Crystal  Case  Theory  Remark  Result
I⁻ + CClI2⁺ ion-pair channel of gas-phase CClI3 under electron impact  -  B2GP-PLYP-D3(BJ)//ωB97X-D3(BJ)  not checked against measurements  thermochemical threshold energy at 0 K 6.26 eV
Er on the Hf sublattice at the 180° domain boundary on (010) in polar orthorhombic Hf0.5Zr0.5O2 (Pca2_1, No. 29)  opposite sign of tetragonal distortion in the two domains, no polar-layer offset, local Pbca structure, cations layered along [001], defect of charge -1 at fractional coordinates (0, 0, 0) of the paraelectric parent, wall area 53 Å² per defect  PBEsol on r²SCAN+rVV10 geometries  not checked against measurements; uncorrected for its images' field, which can attract the wall  binding energy to the wall (positive if they attract) 0.039 eV; size of its energy difference between the two domains 0.000 eV